Compound, Space group, System, Functional, Remark, Electron affinity (EA) [eV]
copper gold fluoride (CuAuF4), P-1, "(011) face, a half layer of Cu termination above F, from the bulk band edges", DFT-r2SCAN, -, 6.75
Ba4InIrO8, Cmmm, "(041) surface, ending in BaO over In and 2 O, from the bulk band edges", DFT-HSE06, -, 2.35
Ba2HfTe2S2, I4/mmm, "(100) surface, ending in Ba2HfTe2S2 over Ba2HfTe2S2, from the bulk band edges", r²SCAN+rVV10, -, 4.21
strontium arsenide (SrAs), P-62m, "(11-20) face, Sr termination above 2 Sr and 6 As, from the bulk band edges", DFT-HSE06, -, 1.32
(10-10) magnesium bromide surface, P-3m1, "Br termination above Mg, from the bulk band edges", DFT-HSE06, -, 2.67
(100) SmSF surface, P4/nmm, "SmSF termination above SmSF, from the bulk band edges", DFT-r2SCAN, 4f levels left out, 4.09
(001) CuAg2P4O12 surface, C2/c, "O termination above O and P, from the bulk band edges", DFT-r2SCAN, -, 6.69
BaFe2(PO4)2, P1, "(001) surface, ending in half a plane of Ba over O, P and 2 O, from the bulk band edges", r²SCAN+U, -, 0.69
(0001) NiMnSe2O8 surface, P-3m1, "O termination above a half layer of Mn and Se, from the bulk band edges", r²SCAN+U, -, 3.95
barium lanthanum indium oxide (Ba3LaInO6), R-3c, "(12-32) face, a half layer of La2O2 termination above O, Ba and 2 O, from the bulk band edges", DFT-HSE06, -, -0.01
(110) chromium niobate surface, C2/m, "O termination above O and Cr, from the bulk band edges", DFT-HSE06, -, 3.54
(110) wurtzite-derived MoZn3N4 surface, -, "Zn termination above N and Zn, from the bulk band edges", DFT-r2SCAN, -, 3.12
(11-20) Sn6SiO8 surface, P6_3mc, "2 Sn termination above O, from the bulk band edges", DFT-HSE06, -, 3.18
Y2CoF8, C2/m, "(111) surface, ending in 2 F over F, from the bulk band edges", r²SCAN+U, -, 3.13
BaZrGeO5, C2/c, "(100) surface, ending in O over O and BaZrGeO, from the bulk band edges", DFT-HSE06, -, 1.88
(10-11) magnesium nitride surface, R-3c, "a half layer of Mg termination above N, Mg and Mg, from the bulk band edges", DFT-r2SCAN, -, 2.81
(102) ordered Mg0.5Zn0.5Te surface, I-42d, "Te termination above Mg2Zn2Te2, from the bulk band edges", r²SCAN+rVV10, -, 3.31
(31-1) Sr2Ge3O8 surface, C2/m, "O termination above O and Ge, from the bulk band edges", DFT-HSE06, -, 2.65
(100) manganese silicon nitride surface, Pna2_1, "N termination above MnSi, from the bulk band edges", DFT-r2SCAN, -, 2.24
silver tantalum telluride (Ag3TaTe4), P-43m, "(111) face, Ta termination above 4 Te, from the bulk band edges", r²SCAN+rVV10, -, 3.14
(010) wurtzite-derived zinc titanium nitride surface, -, "ZnTiN2 termination above ZnTiN2, pattern: 2 of 2 that end so, from the bulk band edges", DFT-HSE06, -, 1.72
(100) half-Heusler AlLiSi surface, -, "Si termination above LiAl, from the bulk band edges", DFT-r2SCAN, -, 4.56
zinc indium tantalum nitride (Zn2InTaN4), Pmn2_1, "(120) face, ZnN termination above In, N and ZnN, from the bulk band edges", DFT-r2SCAN, -, 3.41
(110) HgCu2SiTe2Se2 surface, C2, "a half layer of Hg termination above Te, from the bulk band edges", DFT-HSE06, -, 4.15